DFT results

N on O's site in a stack of amorphous HfO₂ between TiN(001) electrodes, interface 1, a-HfO₂ side, 4.5 Å from the electrode's surface plane, site bonded to 3 Hf, 8.6×10¹³ /cm² by r²SCAN (remark: one site in one model; the defect moves or rebonds away from this site; includes a wider rearrangement of the stack; only its sign was checked against measurements) => shift of the electron barrier (positive if the effective work function rises) 0.38 eV